First-principles data

MEAM (force field) gives Mn13Co2 (C2/m) an atomic volume of 12 Å3/atom. HSE06 gives Al4As3Sb (I-42m) an atomic volume of 24 Å3/atom. r²SCAN predicts that ZnRhMg5 (P4/mmm) has a D_calc of 3.523 g cm⁻³, a ⟨d_NN⟩ of 2.756 Å, a lattice parameter a of 4.536 Å, a c of 6.640 Å and an average Zn-site bond length (12 nearest neighbors) of 3.042 Å. r²SCAN predicts that AuScTe2 (R-3m) has a D_calc of 7.811 g cm⁻³, a ⟨d_NN⟩ of 2.973 Å, a lattice parameter a of 4.220 Å, a c of 20.55 Å and an average Au-site bond length (6 nearest neighbors) of 2.990 Å. r²SCAN-L gives Mg2MnPN4 (Fmm2) (remark: doubtful: it includes the strain energy of another functional's geometry) a ΔH_f of -0.8 eV atom⁻¹. r²SCAN predicts that GdAgIn (P-62m) has a density of states N(E) averaged over approximately E_F ± 0.2 eV of 0.455 states/eV per atom, a spin polarization around the Fermi energy of -9.12 % and a largest local magnetic moment (spin contribution) of 6.873 Bohr magnetons. WC+SOC predicts that MgPtNiIn (F-43m) (at 2 GPa) has a density of states N(E) averaged over approximately E_F ± 0.2 eV of 0.508 states/eV per atom and an avg. Fermi velocity v_F of 6.566 10⁵ m/s. vdW-DF-cx predicts that Sb8Se5STe6 (Cm) (+3% [100] uniaxial strain) has a calculated minimum vertical band gap of 0.499 eV. PET-OMat-S (machine-learned potential) gives Rb2HgF6 (Fm-3m) (+1.6% uniaxial strain along [001]) an elastic strain energy of 0.232 meV atom⁻¹ and an applied uniaxial stress (σ > 0 for tension) of 0.236 GPa. r²SCAN predicts that NbAlMo6 (P4/mmm) (+4.5% biaxial strain in the (001) plane) has an atomic volume of 17 Å3/atom. MACE-MPA-0 (machine-learned potential) gives Cd2Li2KRbTe4 (C222) a bulk modulus K of 16 GPa. SCAN+rVV10 predicts that V2Nb2Si3 (C2/m) has a density of states N(E) averaged over approximately E_F ± 0.2 eV of 0.609 states/eV per atom. PET-OMat-S (machine-learned potential) predicts that Ni3PdGe2 (P4mm) has an elastic constant C44 of 20.33 GPa, a Poisson's ratio (Hill) of 0.407, a longitudinal sound velocity v_l (polycrystalline) of 4.785 km/s, a polycrystalline transverse sound velocity of 1.898 km/s and a Debye temperature from elastic constants of 271.0 K. HSE06 gives wurtzite HgTe (same cell size and shape as CdTe) a calculated band gap of 0.0 eV. In experiments on unstrained HgTe (F-43m), the band gap is 0.0 eV (300 K). PET-OMAD-S (machine-learned potential) predicts that Bi3Sr4Li4Sb (I4mm) has an atomic volume of 28 Å3/atom. rVV10 gives CuMoO4 (C2/c) (remark: without LO-TO splitting) a highest-frequency Γ mode without LO–TO splitting of 815 cm-1.